Simulation summary

[GAM] SnSiC (space group Cm), on the lattice of GeSiC: calculated band-gap energy = 0.00 eV
[HSE] In2GaAl2N5 (space group R3m): calculated E_g (direct) = 1.935 eV
[GGA-PBEsol] bcc Ta, [110]–[001] shear strain: +4.5%: room-temperature resistivity = 13.6 μΩ-cm [experiment: unstrained Ta (Im-3m): resistivity 12.4 μΩ cm (bulk)]
[GGA-PBEsol] SnPbAuBr7 (space group P1): lowest zone-center optical phonon frequency (negative if imaginary) = 27.91 cm^-1
[DD-r2SCANH] HgBe3S3Se (space group R3m), +2% axial strain along [11-20] at fixed cross-section: calculated band-gap energy = 2.65 eV
[r²SCAN] Ta2NiIrPt2Zn2 (space group C222): density of states within about 0.4 eV of the Fermi energy = 0.490 states/eV per atom, Γ-point frequency of the computational cell's topmost phonon branch = 223.2 cm^-1, TaIrPtZn–TaNiPtZn mixing energy (I-4m2 endmembers as reference) = 5.245 meV/atom
[MACE-MPA-0 (machine-learned potential)] SrIrRhB2 (space group I-4m2): average volume per atom = 16.6 Å³ per atom
[r²SCAN] KMg4SbBi2 (space group P4/mmm), +2.4% axial strain along [001] at fixed cross-section (remark: without LO-TO splitting): highest optical phonon frequency at Γ = 266 cm^-1
[SG4] SrCaSc2P2O2 (space group Pm): average volume per atom = 22.0 Å³ per atom
[r²SCAN] Fe3Zn (space group P4/mmm): calculated band-gap energy = 0.00 eV
[PET-OMAD-S (machine-learned potential)] Na2CdGeTe2Se2 (space group C2): average volume per atom = 27.7 Å³ per atom
[PET-MAD-S 1.6 (machine-learned potential)] CdBe4S2Se3 (space group Imm2): average volume per atom = 17.9 Å³ per atom